Calculated properties

We ran DFT (r2SCAN) on triclinic C4H6O2S2 [#2] and found that its bandgap (r2SCAN, SOC not included) is 2.71 eV.
We ran DFT (r2SCAN) on rhombohedral SrBiO3 [#148] and found that its bandgap (r2SCAN, SOC not included) is 0.86 eV.
When Bi3IrS6 [P21/m] is calculated with DFT (r2SCAN), the bandgap (r2SCAN, SOC not included) is 0.96 eV.
When triclinic C12H28O4P2Se4 [#2] is calculated with DFT (r2SCAN), the bandgap (r2SCAN, SOC not included) is 2.58 eV.
We ran DFT (r2SCAN) on triclinic C13H7Cl3O2 [#2] and found that its bandgap (r2SCAN, SOC not included) is 3.44 eV.
We ran DFT (r2SCAN) on hexagonal NaMgBr3 [#188] and found that its bandgap (r2SCAN, SOC not included) is 4.99 eV.
We ran DFT (r2SCAN) on hexagonal RbAgSeO4 [#173] and found that its bandgap (r2SCAN, SOC not included) is 2.53 eV.
When monoclinic HgCdBr3 [#12] is calculated with DFT (r2SCAN), the bandgap (r2SCAN, SOC not included) is 2.86 eV.
We ran DFT (r2SCAN) on Na2In2S3 [C2/m] and found that its bandgap (r2SCAN, SOC not included) is 1.92 eV.
We ran DFT (r2SCAN) on cubic Cs4PbSn3Cl12 [#229] and found that its bandgap (r2SCAN, SOC not included) is 1.16 eV.
When monoclinic Bi4O5I2 [#4] is calculated with DFT (r2SCAN), the bandgap (r2SCAN, SOC not included) is 2.74 eV. In the lab, it shows an optical gap of 2.18 eV (monoclinic, previously reported value).
We ran DFT (r2SCAN) on antiperovskite Mg3AsN [#221] and found that its bandgap (r2SCAN, SOC not included) is 2.08 eV.
We ran DFT (r2SCAN) on orthorhombic C6H3Br3N2 [#29] and found that its bandgap (r2SCAN, SOC not included) is 3.77 eV.
We ran DFT (r2SCAN) on RbSbTeO6 [P312] and found that its bandgap (r2SCAN, SOC not included) is 3.50 eV.
We ran DFT (r2SCAN) on Sr6P3N [R-3] and found that its bandgap (r2SCAN, SOC not included) is 1.18 eV.
When monoclinic Rb6AlP3 [#11] is calculated with DFT (r2SCAN), the bandgap (r2SCAN, SOC not included) is 0.98 eV.
We ran DFT (r2SCAN) on Ca2NbWN5 [Cmc21] and found that its bandgap (r2SCAN, SOC not included) is 2.10 eV.
When rhombohedral Ca4N2HBr [#166] is calculated with DFT (r2SCAN), the bandgap (r2SCAN, SOC not included) is 2.62 eV.
When monoclinic CsRbMoS4 [#11] is calculated with DFT (r2SCAN), the bandgap (r2SCAN, SOC not included) is 2.00 eV.
When monoclinic C16H16N2O5S [#4] is calculated with DFT (r2SCAN), the bandgap (r2SCAN, SOC not included) is 3.13 eV.
When orthorhombic Sr2InAlS5 [#36] is calculated with DFT (r2SCAN), the bandgap (r2SCAN, SOC not included) is 2.48 eV.
We ran DFT (r2SCAN) on orthorhombic lead monoxide [#44] and found that its bandgap (r2SCAN, SOC not included) is 1.46 eV. In the lab, PbO (phase not stated) shows a band gap of 2.8 eV.
We ran DFT (r2SCAN) on trigonal Cs2Al2Sb2O7 [#164] and found that its bandgap (r2SCAN, SOC not included) is 4.02 eV.
We ran DFT (r2SCAN) on tetragonal potassium hexafluoroantimonate(V) [#132] and found that its bandgap (r2SCAN, SOC not included) is 6.24 eV.
We ran DFT (r2SCAN) on trigonal RbSb(AsO4)2 [#147] and found that its bandgap (r2SCAN, SOC not included) is 3.29 eV.
When PbCl2-type BaBrCl [Pnma] is calculated with DFT (r2SCAN), the bandgap (r2SCAN, SOC not included) is 4.95 eV.
When tetragonal Tl2CdF4 [#139] is calculated with DFT (r2SCAN), the bandgap (r2SCAN, SOC not included) is 3.97 eV.
We ran DFT (r2SCAN) on monoclinic Y5O4F7 [#5] and found that its bandgap (r2SCAN, SOC not included) is 5.97 eV.
We ran DFT (r2SCAN) on SrCaF4 [P4/mmm] and found that its bandgap (r2SCAN, SOC not included) is 7.60 eV.
When triclinic C13H18N2O2S [#2] is calculated with DFT (r2SCAN), the bandgap (r2SCAN, SOC not included) is 3.76 eV.
We ran DFT (r2SCAN) on rhombohedral Ba3SrMg2Te2O12 [#160] and found that its bandgap (r2SCAN, SOC not included) is 3.01 eV.
We ran DFT (r2SCAN) on trigonal Ge3Si2O(PO4)6 [#163] and found that its bandgap (r2SCAN, SOC not included) is 5.36 eV.